Computed values

When Li₅Ni₃N₃ (P-62m) ((11-20) top surface, current along [0001], single crystal with fully diffuse surfaces) is calculated with r2SCAN + a Boltzmann size-effect model (remark: not checked against measurements; its bulk resistivity comes from a calculation that missed its lab check), the 295 K resistivity of a square nanowire, 5 nm × 5 nm cross-section is 2.21 uOhm cm, the 295 K resistivity of a square nanowire, 10 nm × 10 nm cross-section is 1.61 uOhm cm and the 295 K resistivity of a square nanowire, 20 nm × 20 nm cross-section is 1.28 uOhm cm.

We ran r2SCAN + a Boltzmann size-effect model on α-molybdenum disilicide (I4/mmm) ((100) top surface, current along [010], single crystal with fully diffuse surfaces) (remark: not checked against measurements; its bulk resistivity comes from a calculation that missed its lab check) and found that its 295 K resistivity of a square nanowire, 5 nm × 5 nm cross-section is 105 uOhm cm, its 295 K resistivity of a square nanowire, 10 nm × 10 nm cross-section is 64.3 uOhm cm and its 295 K resistivity of a square nanowire, 20 nm × 20 nm cross-section is 42.1 uOhm cm.

When Li2IrIn (F-43m) ((111) top surface, current in that plane and perpendicular to [10-1], single crystal with fully diffuse surfaces) is calculated with r2SCAN + a Boltzmann size-effect model (remark: not checked against measurements; its bulk resistivity comes from a calculation that missed its lab check), the 295 K resistivity of a square nanowire, 5 nm × 5 nm cross-section is 29.5 uOhm cm, the 295 K resistivity of a square nanowire, 10 nm × 10 nm cross-section is 18.4 uOhm cm and the 295 K resistivity of a square nanowire, 20 nm × 20 nm cross-section is 12.8 uOhm cm.

We ran r2SCAN + a Boltzmann size-effect model on CaNi2P2 (I4/mmm) ((001) top surface, current along [100], single crystal with fully diffuse surfaces) (remark: not checked against measurements; its bulk resistivity comes from a calculation that missed its lab check) and found that its 295 K resistivity of a square nanowire, 5 nm × 5 nm cross-section is 48.4 uOhm cm, its 295 K resistivity of a square nanowire, 10 nm × 10 nm cross-section is 33.2 uOhm cm and its 295 K resistivity of a square nanowire, 20 nm × 20 nm cross-section is 25.4 uOhm cm.

When YAu₂Si₂ (I4/mmm) (averaged over orientations, single crystal with fully diffuse surfaces) is calculated with r2SCAN + SOC + a Boltzmann size-effect model (remark: not checked against measurements; its bulk resistivity comes from a calculation that missed its lab check), the 295 K resistivity of a square nanowire, 5 nm × 5 nm cross-section is 55.2 uOhm cm, the 295 K resistivity of a square nanowire, 10 nm × 10 nm cross-section is 37.6 uOhm cm, the 295 K resistivity of a square nanowire, 20 nm × 20 nm cross-section is 28.7 uOhm cm and the 295 K resistivity of a square nanowire, 50 nm × 50 nm cross-section is 23.6 uOhm cm.

We ran r2SCAN + a Boltzmann size-effect model on PdAl₂ (Fm-3m) ((111) top surface, current along [10-1], single crystal with fully diffuse surfaces) (remark: not checked against measurements; its bulk resistivity comes from a calculation that missed its lab check) and found that its 295 K resistivity of a square nanowire, 5 nm × 5 nm cross-section is 23.5 uOhm cm, its 295 K resistivity of a square nanowire, 10 nm × 10 nm cross-section is 14.7 uOhm cm and its 295 K resistivity of a square nanowire, 20 nm × 20 nm cross-section is 10.2 uOhm cm.

When η2-CuAl ((111) top surface, current in that plane and perpendicular to [1-10], single crystal with fully diffuse surfaces) is calculated with r2SCAN + a Boltzmann size-effect model (remark: not checked against measurements; its bulk resistivity comes from a calculation that missed its lab check), the 295 K resistivity of a square nanowire, 5 nm × 5 nm cross-section is 26.5 uOhm cm, the 295 K resistivity of a square nanowire, 10 nm × 10 nm cross-section is 15.4 uOhm cm and the 295 K resistivity of a square nanowire, 20 nm × 20 nm cross-section is 9.72 uOhm cm.

When L12 NbRu₃ (Pm-3m) ((111) top surface, current in that plane and perpendicular to [10-1], single crystal with fully diffuse surfaces) is calculated with r2SCAN + a Boltzmann size-effect model (remark: not checked against measurements; its bulk resistivity comes from a calculation that missed its lab check), the 295 K resistivity of a square nanowire, 5 nm × 5 nm cross-section is 23.0 uOhm cm, the 295 K resistivity of a square nanowire, 10 nm × 10 nm cross-section is 17.9 uOhm cm and the 295 K resistivity of a square nanowire, 20 nm × 20 nm cross-section is 15.3 uOhm cm.

When titanium silicon carbide (P6₃/mmc) ((0001) top surface, current in that plane and perpendicular to [11-20], single crystal with fully diffuse surfaces) is calculated with r2SCAN + a Boltzmann size-effect model (remark: not checked against measurements; its bulk resistivity comes from a calculation that missed its lab check), the 295 K resistivity of a square nanowire, 5 nm × 5 nm cross-section is 42.0 uOhm cm, the 295 K resistivity of a square nanowire, 10 nm × 10 nm cross-section is 29.7 uOhm cm and the 295 K resistivity of a square nanowire, 20 nm × 20 nm cross-section is 23.4 uOhm cm.

We ran r2SCAN + a Boltzmann size-effect model on FeB-type titanium monoboride ((110) top surface, current in that plane and perpendicular to [001], single crystal with fully diffuse surfaces) (remark: not checked against measurements; its bulk resistivity comes from a calculation that missed its lab check) and found that its 295 K resistivity of a square nanowire, 5 nm × 5 nm cross-section is 57.2 uOhm cm, its 295 K resistivity of a square nanowire, 10 nm × 10 nm cross-section is 39.2 uOhm cm and its 295 K resistivity of a square nanowire, 20 nm × 20 nm cross-section is 30.4 uOhm cm.

We ran RPBE + a Boltzmann size-effect model on Ti₂PbC MAX phase (averaged over orientations, single crystal with fully diffuse surfaces) (remark: not checked against measurements; its bulk resistivity comes from a calculation that missed its lab check) and found that its 295 K resistivity of a square nanowire, 5 nm × 5 nm cross-section is 77.7 uOhm cm, its 295 K resistivity of a square nanowire, 10 nm × 10 nm cross-section is 54.7 uOhm cm, its 295 K resistivity of a square nanowire, 20 nm × 20 nm cross-section is 43.4 uOhm cm and its 295 K resistivity of a square nanowire, 50 nm × 50 nm cross-section is 37.0 uOhm cm.

When B2 ScAg (averaged over orientations, single crystal with fully diffuse surfaces) is calculated with r2SCAN + a Boltzmann size-effect model (remark: not checked against measurements; its bulk resistivity comes from a calculation that missed its lab check), the 295 K resistivity of a square nanowire, 5 nm × 5 nm cross-section is 39.2 uOhm cm, the 295 K resistivity of a square nanowire, 10 nm × 10 nm cross-section is 28.6 uOhm cm, the 295 K resistivity of a square nanowire, 20 nm × 20 nm cross-section is 23.6 uOhm cm and the 295 K resistivity of a square nanowire, 50 nm × 50 nm cross-section is 20.8 uOhm cm.